{"compound": "SiF(ads) → F(ads) + Si(ads) on δ-Ni2Si(100) (Ni-terminated, cell axes b < a < c)", "method": "harmonic transition-state theory on RPBE//rev-vdW-DF2", "remark": "the surface itself rearranges", "log10 k_b (s⁻¹ per site, unit coverages) at 300 °C": 6.0}
{"compound": "the reaction CO* → C* + O* on Rh(111) precovered with 4.0 CHC per nm²", "system": "1.01 nm² cell", "method": "harmonic transition-state theory on optB88-vdW//rev-vdW-DF2", "remark": "the same calculation in rev-vdW-DF2 missed its lab check on clean surfaces' barriers; the surface itself rearranges; the layer rearranges into a lower form than its reference; the barrier may be too high, as the path starts above the reactants' lowest state; the layer rearranges into a higher form than its reference, and a lower one may exist", "log10 k_b (s⁻¹ per site, unit coverages) at 300 °C": -2.9}
{"compound": "surface reaction AlFI2_ads → AlFI_ads + I_ads on CoAl(110), Al/Co termination", "method": "harmonic transition-state theory on r2SCAN+rVV10//rev-vdW-DF2", "remark": "the same calculation in rev-vdW-DF2 missed its lab check on barriers; a bond is so stretched that an adsorbate may be little more than its pieces; the slab's lower magnetic state isn't used", "log10 k_b (s⁻¹ per site, unit coverages) at 300 °C": 5.8}
{"compound": "elementary step SiH3SiH2SiH2* → SiH2SiH2* + SiH3* on the Ru/Si-terminated (110) surface of RuSi in the CsCl structure type", "method": "harmonic transition-state theory on rev-vdW-DF2", "remark": "this method missed its lab check on barriers; a bond is so stretched that an adsorbate may be little more than its pieces; the saddle has no imaginary mode on a rigid slab; an earlier saddle may be higher; further bonds break past the saddle", "log10 k_b (s⁻¹ per site, unit coverages) at 300 °C": 3.1}
{"compound": "*SiBr3Cl → *SiBr3 + *Cl on t-WSi2(112) (tetragonal phase, Si-terminated)", "method": "harmonic transition-state theory on RPBE//rev-vdW-DF2", "log10 k_b (s⁻¹ per site, unit coverages) at 300 °C": -6.4, "base-10 logarithm of the reactive sticking coefficient at 300 °C": -12.6}
{"compound": "cleavage of fluorine from surface-bound SiF3I, with SiF2I and F both staying adsorbed, on C54-TiSi2(111) terminated by silicon", "method": "harmonic transition-state theory on RPBE//rev-vdW-DF2", "remark": "a lower path, on which other bonds change too, may exist; only an estimate, as no saddle converged", "log10 k_b (s⁻¹ per site, unit coverages) at 300 °C": 2.1, "base-10 logarithm of the reactive sticking coefficient at 300 °C": -14.1}
{"compound": "Langmuir–Hinshelwood step Ti(CH3)Br3* + H* → TiBr3* + CH4* on the Al-terminated (110) face of γ-TiAl", "method": "harmonic transition-state theory on r2SCAN+rVV10//rev-vdW-DF2", "remark": "the same calculation in rev-vdW-DF2 missed its lab check on barriers; the energy of spin polarization is rev-vdW-DF2's; a much lower path may exist; the slab's lower magnetic state isn't used", "log10 k_b (s⁻¹ per site, unit coverages) at 300 °C": -0.5}
{"compound": "MoO2(NH3)Cl* → MoO2Cl* + NH3* on the Mo/N-terminated β-Mo2N(001) surface", "method": "harmonic transition-state theory on RPBE//rev-vdW-DF2", "remark": "the program warned about an electronic state; DFT didn't follow the whole path", "log10 k_b (s⁻¹ per site, unit coverages) at 300 °C": 9.8}
{"compound": "decomposition of adsorbed Ta(CH3C(CH2)CH3)Cl4 into adsorbed TaCl4 and adsorbed CH3C(CH2)CH3 on the Al-terminated (110) surface of Al3Ta", "method": "harmonic transition-state theory on r2SCAN+rVV10//rev-vdW-DF2", "remark": "the same calculation in rev-vdW-DF2 missed its lab check on barriers; the program warned about an electronic state", "log10 k_b (s⁻¹ per site, unit coverages) at 300 °C": 1.2}
{"compound": "reaction Al(CH3CH(CH2)CH3)2(iPr-amd)* → Al(CH3CH(CH2)CH3)2* + iPr-amd* on Al-terminated θ-CuAl2(001)", "system": "iPr-amd: N,N'-diisopropylacetamidinate", "method": "harmonic transition-state theory on RPBE//rev-vdW-DF2", "log10 k_b (s⁻¹ per site, unit coverages) at 300 °C": 0.0, "base-10 logarithm of the reactive sticking coefficient at 300 °C": -22.2}
{"compound": "the reaction AlH2(Me-amd)* → AlH(Me-amd)* + H* on Al/Sc-terminated Al3Sc(111)", "system": "Me-amd: N,N'-dimethylacetamidinate", "method": "harmonic transition-state theory on rev-vdW-DF2", "remark": "this method missed its lab check on barriers; no saddle, as the path falls straight to the products", "log10 k_b (s⁻¹ per site, unit coverages) at 300 °C": 4.2, "base-10 logarithm of the reactive sticking coefficient at 300 °C": 0.0}
{"compound": "RuH2(PF3)4* → RuH2(PF3)3* + PF3* on CO-precovered Ru(0001) (5.7 CO/nm²)", "system": "supercell area of 1.59 nm²", "method": "harmonic transition-state theory on r2SCAN+rVV10//rev-vdW-DF2", "remark": "the same calculation in rev-vdW-DF2 missed its lab check on clean surfaces' barriers; further bonds break past the saddle", "log10 k_b (s⁻¹ per site, unit coverages) at 300 °C": -3.7, "base-10 logarithm of the reaction probability per incident gas molecule at 300 °C, if not blocked by the layer": 0.0}